We ran r²SCAN+D3(BJ) on the point defect Zn_In (site 1 of 2) in indium telluride In₃Te₄ in R3̄m (site fraction 1/12) and found that its a-axis lattice constant is 4.251 Å, its length of lattice vector c is 40.95 Å, its average distance from the impurity site to the 6 nearest atoms is 2.913 Å and its relative change in volume per atom is -1.350 %.

We ran HSEsol on a (010) film of V4Ni2P3 (about 10 Å thick ({10-10} on the underlying hexagonal axes), with W for the outermost V) and found that its work function Φ is 4.3 eV.

When Pb2VO4 in I4/mmm is calculated with MACE-MPA-0 (machine-learned potential), the V/N is 14 A^3/atom.

When a neutral In vacancy in ScIr2In in P4/mmm (32-atom cell, from the pure elements) is calculated with HSE (remark: doubtful: it includes the strain energy of another functional's geometry), the defect formation energy is 3.9 eV.